First-principles data

Q: What does HSE06 hybrid DFT give for the complex formed by a Zn atom occupying a Sn lattice site and a Zn atom occupying a Sn lattice site in tetragonal rutile SnO2 (remark: Zn_Sn–Zn_Sn(-4) may not be converged)?
A: The total magnetic moment in charge state -4 is 0 μ_B.

Q: What does r2SCAN with HSE06 band edges give for O vacancy in corundum-type Mg4Ta2O9 [P-3c1] (site 6f at 0.29 0 0.25, in the growth that favours it most) (remark: further charges may be stable)?
A: The defect formation enthalpy with the Fermi energy at midgap is 0.61 eV.

Task: estimate the HSE06 hybrid DFT result for the (010) Pr(HPO3)(H2PO2)·2H2O surface [P212121, no. 19] (top layer HO, then H, from the bulk band edges) (remark: 4f levels left out).
Answer: EA 0.96 eV

Task: estimate the r2SCAN meta-GGA result for the (101) Ti2V3C4 surface [C2/m, no. 12] (top layer V, then Ti2VC4).
Answer: E_surf 2.13 J/m^2

Task: estimate the r2SCAN meta-GGA result for the (11-20) Zr6CoAl2 surface [P-62m, no. 189] (top layer Zr, then 2 Zr and, on the other side, top layer 2 Zr, then CoAl2).
Answer: γ_avg 1.72 J/m^2 and mean direction-averaged surface stress (tensile positive) 0.9 N/m

Task: estimate the r2SCAN meta-GGA result for aluminum dissolved at low concentration in MnAuSb [F-43m, no. 216] (remark: it replaces Sb; with a chemical potential of 0.0 eV for the replaced atom).
Answer: enthalpy of solution from the pure element -0.61 eV

Task: estimate the HSE06 hybrid DFT result for the (110) CrTiWO6 surface [P42nm, no. 102] (top layer O (out of 3 O), then 2 O (out of 3 O) and Cr2Ti2W2O6, from the bulk band edges).
Answer: EA 5.10 eV

Q: What does HSE06 hybrid DFT give for the (010) BaMnS2 surface [Cmcm, no. 63] (top layer S, then Ba, from the bulk band edges)?
A: The ionisation energy is 6.07 eV.